DFT results

Calculations on cyclo-C(CCH)CHCHCHCHCH adsorbed on Mo(110) with rev-vdW-DF2 (remark: this method missed its lab check on binding energies) yield a ΔG_ads (harmonic approximation, 200 °C, 10 Pa) of -4.18 eV, a ΔG_ads (harmonic approximation, 300 °C, 10 Pa) of -3.87 eV and a ΔG_ads (harmonic approximation, 400 °C, 10 Pa) of -3.56 eV.